First-principles data

According to r²SCAN, rhombohedral Mg4PdAg2Au [R-3m, No. 166] has a formation energy of -0.45 eV per atom.

According to r²SCAN, orthorhombic YMgInSn [Pmmm, No. 47] has a bulk modulus of 58 GPa.

According to r²SCAN, Y3Zn2In2 [C2/m] has an interband ε2 (3 eV) of 9.2 and an interband ε2 (5 eV) of 9.6.

According to r²SCAN, triclinic CuZnP2O7 [P-1, No. 2] has a bulk over shear modulus of 2.36, a longitudinal sound speed of 6.83 km/s, a transverse sound speed of 3.55 km/s, a mean sound speed of 3.98 km/s, a Debye temperature of 535 K and a minimum lattice thermal conductivity of 1.6 W/(m K).

According to r²SCAN, tetragonal YTiTaIr2 [I-4m2, No. 119] has a states at Fermi level with spin-orbit coupling of 0.69 per eV per atom and a cohesive energy with spin-orbit coupling of 6.64 eV/atom.

According to r²SCAN, Sr2Zn2Si3 [Cmcm] has an electrons per atom (filled shells, Zn 3d) of 10, a band centre from the Fermi level (filled shells, Zn 3d) of -8.02 eV, an electrons per atom (filled shells, Si 3p) of 3.7 and a band centre from the Fermi level (filled shells, Si 3p) of -3.08 eV.

At the r2SCAN+rVV10 level, tetragonal Ca2Mn2Si2C [I4/mmm, No. 139] shows a largest spin moment within a sphere of 2.85 μB and a best other order less best altermagnet of -177 meV per magnetic atom.

At the r²SCAN level, hexagonal Cu3Ga [P63/mmc, No. 194] shows a mean Bader basin volume (Cu) of 11.9 Å³ and a mean Bader basin volume (Ga) of 12.8 Å³.

According to r²SCAN, RbKUO4 [I4mm] has a hole mass (in the ab plane) of 3.7 m_e and a hole mass (along c) of 5.7 m_e.

At the r²SCAN level, hexagonal Y4MnOS6 [P63mc, No. 186] shows an electron effective mass of 2.30 electron masses.

At the r²SCAN level, tetragonal CuAgZn2 [P4/mmm, No. 123] shows an electrons per atom (filled shells, Cu 3d) of 9.8, a band centre from the Fermi level (filled shells, Cu 3d) of -3.45 eV, an electrons per atom (filled shells, Ag 4d) of 9.9, a band centre from the Fermi level (filled shells, Ag 4d) of -5.38 eV, an electrons per atom (filled shells, Zn 3d) of 10 and a band centre from the Fermi level (filled shells, Zn 3d) of -7.78 eV.

At the r²SCAN level, NaLiCe2S4 [Imma] shows an electron density of states mass of 0.77 m_e, an effective density of conduction states at 300 K of 1.7e+19 per cm³, a distance to the next conduction band of its spin of 0.00 eV, a distance to the conduction bottom of the other spin of 0.21 eV, a hole density of states mass of 17 m_e and an effective density of valence states at 300 K of 1.7e+21 per cm³.